| Compound | System | Theory | Remark | Result |
|---|---|---|---|---|
| amorphous SiO2 with 4.1 OH per nm² | band of the rock of CH3 bonded to O (4 modes per cell) at the reacting site after the step O-H* + Si(nPr)(OMe)3 → O-Si(nPr)(OMe)2* + MeOH, 1.5 nm² cell | rev-vdW-DF2 | not checked against measurements; one small patch, and a learned potential made the glass; the product may have lower forms | infrared intensity (per cell, field normal to the surface) 17 km/mol |
| clean Si(111)-2×2 with adatoms | band of the Si-H stretch of SiH bonded to four Si (one mode per cell) at the reacting site after the step BH3(g) → BH2* + H* (at an adatom and the nearest rest atom (bare Si and bare Si)), A_cell = 1.5 nm² | DFT (PBEsol) | not checked against measurements; the product may have lower forms; rough, from few k-points | infrared intensity (per cell, summed over both in-plane directions) 0.0 km/mol |